First-principles data

- α-quartz SiO<sub>2</sub>, S<sub>O</sub>–Zr<sub>Si</sub> center, charge -1, spin 1/2, about C1 symmetry, nucleus: Zr with 3 O at 1.97 to 2.00 Å and 1 S at 2.47 Å, part of the defect and with the most spin: HSE06 Voronoi atomic spin population ρ 0.646 electrons, local s-channel spin population (PAW-sphere projection) 0.075 electrons, local p-channel spin population (PAW-sphere projection) 0.001 electrons, N<sub>d</sub>↑ − N<sub>d</sub>↓ in the atom's PAW sphere 0.385 electrons, f-orbital spin population in the atom's PAW sphere 0.001 electrons
- monoclinic HfO<sub>2</sub> [P2<sub>1</sub>/c], Ba<sub>Hf</sub>–Sn<sub>Hf</sub> center, charge -1, spin 1/2, about C1 symmetry, nucleus: Sn with 6 O at 1.99 to 2.15 Å, part of the defect, 2.91 Å from the atom with the most spin: DD-PBE0 on HSE06 geometries Voronoi atomic spin population ρ -0.004 electrons
- zinc-blende GaP [F-43m], Si on Ga's site next to a vacancy of P, charge +1, spin 1/2, about Cs symmetry, nucleus: P with 1 Si at 2.29 Å and 3 Ga at 2.39 Å, 2.29 Å from the atom with the most spin: PBEsol on HSE06 geometries (remark: this charge is never the stable one) Voronoi atomic spin population ρ 0.041 electrons
- zinc-blende SiGe [F-43m], B on Ge's site next to interstitial F, an ordered alloy, charge -1, spin 1/2, about Cs symmetry, nucleus: Si with 4 Ge at 2.36 to 2.41 Å, 2.36 Å from the atom with the most spin, mean of 2 alike: HSE06 (remark: this charge is never the stable one; probably depends on the cell's size) Voronoi atomic spin population ρ 0.045 electrons, local s-channel spin population (PAW-sphere projection) 0.008 electrons, local p-channel spin population (PAW-sphere projection) 0.008 electrons, N<sub>d</sub>↑ − N<sub>d</sub>↓ in the atom's PAW sphere 0.003 electrons
- cubic InP [F-43m], P<sub>In</sub> defect, charge +1, spin 1/2, about C3v symmetry, nucleus: P with 4 P at 2.28 to 2.61 Å, part of the defect, 2.61 Å from the atom with the most spin: r²SCAN on HSE06 geometries (remark: its structure isn't quite that of the measured centre) Voronoi atomic spin population ρ 0.158 electrons
- diamond cubic Si [Fd-3m], Au on Si's site next to interstitial Fe, charge 0, spin 3/2, about Cs symmetry, nucleus: Si with 4 Si at 2.34 to 2.35 Å, 4.74 Å from the atom with the most spin, mean of 2 alike: DD-PBE0 on HSE06 geometries Voronoi atomic spin population ρ 0.025 electrons
- wurtzite AlN, Zr<sub>Al</sub>–Zr<sub>Al</sub> center, charge -1, spin 1/2, about Cs symmetry, nucleus: Zr with 5 N at 2.10 to 2.79 Å, part of the defect, 2.79 Å from the atom with the most spin: HSE06 Voronoi atomic spin population ρ 0.181 electrons, local s-channel spin population (PAW-sphere projection) 0.010 electrons, local p-channel spin population (PAW-sphere projection) 0.010 electrons, N<sub>d</sub>↑ − N<sub>d</sub>↓ in the atom's PAW sphere 0.060 electrons, f-orbital spin population in the atom's PAW sphere 0.001 electrons
- cubic GaAs, vanadium replacing Ga, charge 0, spin 1, about Td symmetry, nucleus: Ga with 4 As at 2.45 to 2.46 Å, 4.02 Å from the atom with the most spin, mean of 12 alike: DD-PBE0 on HSE06 geometries Voronoi atomic spin population ρ 0.006 electrons
- HfZrO4 [Pc], Ga on Hf's site next to Y on Zr's site, polar orthorhombic phase, Hf and Zr in alternate (001) planes, charge -1, spin 1/2, about C1 symmetry, nucleus: Hf with 7 O at 2.03 to 2.29 Å, 2.29 Å from the atom with the most spin: r²SCAN on HSE06 geometries (remark: this charge is never the stable one) Voronoi atomic spin population ρ -0.012 electrons
- rocksalt MgO, B<sub>Mg</sub>–Na<sub>Mg</sub> center, charge +1, spin 1/2, about C1 symmetry, nucleus: Mg with 6 O at 2.02 to 2.12 Å, 2.11 Å from the atom with the most spin: DD-PBE0 on HSE06 geometries Voronoi atomic spin population ρ 0.004 electrons
- 4H-SiC, B<sub>C</sub>–Mg<sub>Si</sub> center, 4H polytype, charge 0, spin 1/2, on the hexagonal site of Si and the quasi-cubic site of C, about C1 symmetry, nucleus: Si with 4 C at 1.86 to 1.88 Å, 1.86 Å from the atom with the most spin: DD-PBE0 on HSE06 geometries (remark: this charge is never the stable one) Voronoi atomic spin population ρ 0.003 electrons
- diamond-cubic Ge [Fd-3m], Cr<sub>i</sub> defect, at the measured lattice, charge +1, spin 5/2, about Td symmetry, nucleus: Ge with 4 Ge at 2.45 Å, 6.19 Å from the atom with the most spin, mean of 12 alike: HSE06 Voronoi atomic spin population ρ 0.003 electrons, local s-channel spin population (PAW-sphere projection) 0.001 electrons, local p-channel spin population (PAW-sphere projection) 0.001 electrons